Simulation summary

We ran rev-vdW-DF2 with HSE06 band edges on a Sb substitutional on Al in InAl₇N₈ (space group Cm, No. 8) (ordered compound, not a random alloy, Wyckoff site 2a, 4 × N at d_avg = 1.91 Å, Δμi = 0 for every element i (relative to the pure element)) (remark: not checked against measurements) and found that its midgap formation energy is 5.64 eV and its favored charge state for the Fermi level at the gap center is 2 e.
When an intermediate of the gas-phase ligand exchange Al(CH3CH(CH3)O)(CH3)2 + SiH2Cl2 → Al(CH3)2Cl + SiH2ClOCH(CH3)2 (on the singlet surface but off the reaction path, with the old bonds as well as the new) is calculated with ωB97X-D3(BJ), the Si–O distance (bond formed in the reaction) is 1.89 angstrom and the Mayer bond order (MBO) of the Si–O bond created during the reaction is 0.58.